DFT results

transition-state theory on rev-vdW-DF2//r2SCAN+rVV10 (no better than guessing on published processes) gives the initial uptake of WCl5 with no inhibitor on pair of bare Cu(111) and, as its reference, amorphous SiO2 with 4.1 OH/nm² (precursor gas at 10 Pa) (remark: this method missed its lab check on sticking probabilities; first steps on ideal surfaces, not a film's selectivity; one patch of a glass that a learned potential made; the slab has a lower form; this approach missed its lab check on selectivity; uptake on Cu(111) may be too high) a log10 uptake rate on Cu(111) minus log10 uptake rate on SiO2 at 250 °C of 1.3.